First-principles data

Q: What does r2SCAN meta-GGA give for GaNi2Na (P6_3/mmc, No. 194)?
A: The incompressibility is 50 GPa.

Q: What does SG4 give for Zn3PdBa (Pm-3m, No. 221)?
A: The incompressibility is 62 GPa.

Task: estimate the MACE-MPA-0 (machine-learned potential) result for CuMn7O8 (P4/mmm, No. 123) (remark: not the ground state).
Answer: incompressibility 150 GPa

Q: What does r2SCAN+D3(BJ) give for COSe (R3m)?
A: The incompressibility is 7 GPa.

Task: estimate the r2SCAN meta-GGA result for Cu2Pd5Cr (I4/mmm, No. 139) (same cell size and shape as CrNi5Cu2).
Answer: incompressibility 530 GPa

Task: estimate the DFT (PBEsol) result for AgRb5O2Te (P4/mmm, No. 123).
Answer: incompressibility 22 GPa

Q: What does PET-OMat-S (machine-learned potential) give for FePt3Pd8 (P2/m)?
A: The incompressibility is 155 GPa.

Task: estimate the r2SCAN meta-GGA result for Cu6LuO8 (Fm-3m, No. 225).
Answer: incompressibility 148 GPa

Q: What does PET-OMAD-S (machine-learned potential) give for Ca2In (P-62m) (on the lattice of Sr2In)?
A: The incompressibility is 13 GPa.

Q: What does DFT (PBEsol) give for LiCu2Au (I-4m2, No. 119)?
A: The incompressibility is 119 GPa.

Task: estimate the MACE-MPA-0 (machine-learned potential) result for CuPtBa2Sb2 (P-6m2, No. 187).
Answer: incompressibility 49 GPa

Task: estimate the MACE-MPA-0 (machine-learned potential) result for NiPt2Ta (I-4m2, No. 119).
Answer: incompressibility 268 GPa